Calculated properties

We ran DFT-r2SCAN on a Zn atom (bonded to 4 O; 3.61 Å from the defect) (the higher in coupling of 2 such) at interstitial H (charge +1; as a hydroxyl; nearest metals In at 2.6 Å, In at 2.6 Å, Ga at 2.8 Å, Zn at 3.4 Å and In at 3.5 Å) in amorphous InGaZnO4 of low density (4.75 g/cm³) (remark: such values missed their lab check; a learned potential made the glass) and found that its ⁶⁷Zn quadrupolar coupling constant C_Q is 26.6 MHz and its asymmetry parameter of the nuclear quadrupole interaction is 0.84.
We ran r2SCAN on r2SCAN+rVV10 geometries on Sc in place of Al at the 180° domain wall on (21-30) in wurtzite AlN (an IDB* with a kink every 2½ cells, whose step moves those kinks, at +4% biaxial strain across the polar axis, charge 0, one defect per 83 Å² of wall) (remark: not checked against measurements) and found that its energy barrier for the domain wall to step through the defect in the easier direction is 0.523 eV, its activation energy for the domain wall to step through the defect (harder direction) is 0.529 eV, its maximum cumulative energy rise as the domain wall passes the defect, easier direction is 0.828 eV, its maximum cumulative energy rise as the domain wall passes the defect, harder direction is 0.875 eV and its domain-wall propagation barrier in the absence of the defect, at equal wall area is 0.678 eV.
We ran DFT-HSE06 on Li incorporated on the In sublattice in bixbyite In2O3 (on In bonded to 6 O at 2.19 Å on average, magnetization 1 μB per cell at charge +1 and 0 μB per cell at charge 0) (remark: the same atoms are lower as another defect; such energies were too low in their lab check) and found that its vertical emission energy for recombination of a conduction band electron with the defect in charge state +1 is 0.88 eV and its vertical photoionization energy for electron emission from charge state 0 is 2.58 eV.
We ran r2SCAN molecular dynamics on the recoil ejection of Cu from the surface of pristine copper (100) surface (kick along the outward normal to the Cu atom, which has 8 Cu-Cu bonds to the surface and is outermost, 1.01 nm² cell at 0 K) (remark: not checked against measurements; may be off, as the trajectory didn't conserve energy well) and found that its estimated outward kinetic energy E_k retained by the copper atom after ejection by a recoil of 5.133 eV is 0.10 eV.